We ran DFT (PBEsol) on Zn2BaSi2 (I4/mmm) (remark: without LO-TO splitting) and found that its highest phonon wavenumber at q = 0 (without LO–TO splitting) is 385 cm⁻¹.